Calculated properties

BeMg3O4 (Cm) by MS0 (remark: doubtful: the cell and its end members may not have kept one structure) -> energy of mixing from BeO and MgO in the P63mc structure 112.7 meV/atom